Calculated properties

Calculations on the reaction CH2CH* → CH2C* + H* on Ru/Si-terminated CsCl-type RuSi(110) with rev-vdW-DF2 (remark: this method missed its lab check) yield a forward activation barrier from the adsorbed reactant of 0.25 eV.
With ωB97M-V/SMD//B3LYP-D4, we obtain for the aqueous oxidation of the Si-Si bond of SiH(OSiH3)(SiH3)-SiH3 (a cluster model of silicon's native oxide) by HO2⁻ (with 3 extra water molecules treated explicitly, 1 mol L⁻¹ etchant, oxidation via a multistep mechanism) (remark: this method missed its lab check) a reactant-complex free energy at 25 °C, referenced to the free reactants of 23.1 kJ mol⁻¹, a G_rel of the 1st TS (forming Si–O bond, 25 °C, zero at separated reactants) of 27.5 kJ mol⁻¹, a ΔG of the adduct intermediate with respect to the separate reactants at 25 °C of -6.8 kJ mol⁻¹, a G_rel of TS2 (Si–O formation + Si–Si scission + O–O scission + H transfer, 25 °C, zero at isolated reactants) of 14.6 kJ mol⁻¹ and a relative Gibbs energy of the post-reaction complex (25 °C, separated reactants as zero) of -533.9 kJ mol⁻¹.